Computed values

Q: What does DFT (r2SCAN) give for Ca$_{2}$HfGeO$_{6}$ (I4/m) (remark: doubtful)?
A: The orientationally averaged effective hole mass (harmonic average) is 1.892 m₀.

Q: What does r²SCAN+D3(BJ) give for W$_{3}$MoS$_{8}$ (Imm2) ((010) biaxial strain, ε$_{∥}$ = -3%, ε$_{⊥}$ = 0)?
A: The orientationally averaged effective hole mass (harmonic average) is 0.774 m₀, the strain energy is 33.95 meV/atom and the mean in-plane normal stress in the tension-positive convention is -10.56 GPa.

Q: What does DFT (PBEsol) give for LaCN$_{2}$Cl (P2$_{1}$/m) (remark: doubtful)?
A: The orientationally averaged effective hole mass (harmonic average) is 0.859 m₀.

Task: estimate the AK13 result for Rb$_{2}$CaF$_{2}$I$_{2}$ (I4/mmm).
Answer: orientationally averaged effective hole mass (harmonic average) 1.869 m₀

Q: What does LMBJ give for PbCO3 (Pmmn) (remark: doubtful)?
A: The orientationally averaged effective hole mass (harmonic average) is 3.485 m₀.

Q: What does PBEsol+D3 give for zinc-blende magnesium selenide (F$\bar{4}$3m) ([001]–[110] shear strain: +2.25%)?
A: The orientationally averaged effective hole mass (harmonic average) is 0.536 m₀, the strain energy is 0.937 meV/atom and the shear stress is 0.502 GPa.

Q: What does rev-vdW-DF2 give for AuNCO (R$\bar{3}$) (at the lattice parameters of AgNCO) (remark: doubtful)?
A: The orientationally averaged effective hole mass (harmonic average) is 2.937 m₀.

Task: estimate the DFT (LDA) result for C$_{3}$H$_{9}$In (P4$_{2}$/n) (P = 1.5 GPa) (remark: doubtful).
Answer: orientationally averaged effective hole mass (harmonic average) 1.450 m₀

Q: What does DFT (r2SCAN) give for BaTa2S6 (C2/m) (+2% biaxial strain in the (100) plane) (remark: doubtful)?
A: The orientationally averaged effective hole mass (harmonic average) is 0.619 m₀.

Task: estimate the SCAN result for Sc$_{3}$InO$_{6}$ (R3) (remark: doubtful).
Answer: orientationally averaged effective hole mass (harmonic average) 2.369 m₀

Q: What does hybrid DFT (HSE06) give for InSnCrF$_{6}$ (P3) (remark: doubtful)?
A: The orientationally averaged effective hole mass (harmonic average) is 5.179 m₀.

Task: estimate the DFT (PBEsol) result for hafnium titanate (P$\bar{4}$2$_{1}$m) ((001) biaxial strain, ε$_{∥}$ = +1%, ε$_{⊥}$ = 0).
Answer: orientationally averaged effective hole mass (harmonic average) 2.607 m₀, strain energy 3.004 meV/atom and mean in-plane normal stress in the tension-positive convention 4.478 GPa

Q: What does DFT (LDA) give for C4H4Cl2 (P-1)?
A: The orientationally averaged effective hole mass (harmonic average) is 3.403 m₀.

Q: What does r²SCAN-L give for NaLaIn₂I₆ (R3, No. 146) (-1.5% uniaxial strain along [0001])?
A: The orientationally averaged effective hole mass (harmonic average) is 1.497 m₀.

Q: What does DFT (PBEsol) give for Ga$_{3}$AlN$_{4}$ (P3m1)?
A: The orientationally averaged effective hole mass (harmonic average) is 0.625 m₀.

Q: What does DFT (r2SCAN) give for Sb3N5 (C2/c) (remark: doubtful: the gap is so narrow that the bands may be inverted)?
A: The orientationally averaged effective hole mass (harmonic average) is 0.294 m₀.